{"compound": "V2N", "space_group": "P-31m", "system": "Co migration by the vacancy mechanism, on V's site, paired with a vacancy of V", "method": "optB86b-vdW on r²SCAN geometries", "Co magnetic moment at the saddle point [μ_B]": 0.01}
{"compound": "hexagonal vanadium aluminum carbide", "space_group": "P63/mmc", "system": "cobalt on the vanadium site", "method": "optB86b-vdW on r²SCAN geometries", "Co site moment, m(Co) [μ_B]": 0.0}
{"compound": "NiAl", "space_group": "Pm-3m", "system": "Co migration by the vacancy mechanism, on Al's site, paired with a vacancy of Al", "method": "RPBE on r²SCAN geometries", "Co magnetic moment at the saddle point [μ_B]": 0.57}
{"compound": "cubic tungsten", "space_group": "Pm-3n", "system": "substitutional cobalt, lowest-energy inequivalent site", "method": "optB86b-vdW on r²SCAN geometries", "Co site moment, m(Co) [μ_B]": 0.0}